Compound & Space group & System & Functional & Remark & Result & measured \\
\hline
Fe$_2$AgGa$_3$ & P4/mmm, #123 & - & DFT-PBEsol & - & volumetric mass density 9.042 g/cm^3; mean NN distance 2.515 Å; lattice parameter a 2.834 Å; lattice parameter c 9.805 Å; Ga-site bond distance averaged over the first neighbor shell 2.566 Å & - \\
WPd$_6$Au$_2$ & C2/m, #12 & - & HSE12s & - & volume per atom 15.3 A^3/atom & - \\
LaAu & R-3m, #166 & - & PET-OMat-S (machine-learned potential) & doubtful: it relaxed to a cell whose proportions differ from the given one's by over 8% & Θ$_D$ (elastic) 110.1 K & - \\
TiNbV$_2$N$_4$ & P4/mmm, #123 & (110) plane strained biaxially by +2% & LAK & - & D(E) averaged from about 0.2 eV below to about 0.2 eV above E$_F$ 0.697 states/eV per atom & - \\
Nb$_6$C$_5$N & P-31m, #162 & (0001) plane strained biaxially by -1.5% & DFT-PBEsol & - & D(E) averaged from about 0.4 eV below to about 0.4 eV above E$_F$ 0.437 states/eV per atom; strain energy per atom 10.13 meV atom⁻¹; avg. in-plane stress (+ = tension) -9.459 GPa & - \\
ZrTiS$_4$ & P2/m, #10 & (100) plane strained biaxially by +3% & M08-SO & - & calculated E$_g$^dir 3.899 eV & - \\
Cd3HgSe4 & Pm & -2.4% biaxial strain in the (100) plane & Stillinger-Weber (force field) & - & strain energy per atom 11.16 meV atom⁻¹; avg. in-plane stress (+ = tension) -2.754 GPa & - \\
CuN$_3$ & I4$_1$/amd, #141 & - & DFT-HSE06 & - & calculated E$_g$^dir 1.976 eV & CuN3 (I41/a): band gap 4.17 eV \\
LaSnHfAs3 & P21/m & - & PET-MAD-S 1.6 (machine-learned potential) & - & volume per atom 24.3 A^3/atom & - \\
Co$_2$Sn$_3$Pb & Fmm2, #42 & - & DFT-PBEsol & - & volume per atom 18.3 A^3/atom & - \\
CuAg5 & Cmmm & - & EAM (force field) & without LO-TO splitting & ω$_{max}$(Γ) 182 cm-1 & - \\
Ti$_6$PtIn & Pm-3, #200 & at p = 1.5 GPa & DFT-PBEsol & - & volume per atom 16.1 A^3/atom & - \\